| Crystal | Case | Method | Remark | Core-level Ta 4f7/2 binding-energy shift (relative to the substrate's own line) [eV] |
|---|---|---|---|---|
| clean c-TaN(100) with a distorted structure | surface Ta atom (bonded to H and 5 N; 0.7 Å below the adsorbate-free surface's top heavy atom; one of 2 alike) beside intact adsorbed B2H6, areal coverage of 0.65 per square nanometer | RPBE ΔSCF on r2SCAN+rVV10 geometries | its lab check passed, but had no case like this; the thin slab distorts; the surface is metastable, as it has a lower form; the slab is probably too thin, so it may be 0.4 eV off; at best metastable, as a reacted form is lower | -0.20 |